{"compound": "La7RuPt4", "space_group": "Cm", "system": "point defect Au_Pt (site 4 of 4), 1 in 12", "method": "DFT (r2SCAN)", "substitution energy [eV]": 0.9}